Calculated properties

Q: What does PBEsol give for AlGaHf [P4/nmm]?
A: The D(E) averaged from about 0.2 eV below to about 0.2 eV above EF is 0.380 states/eV per atom.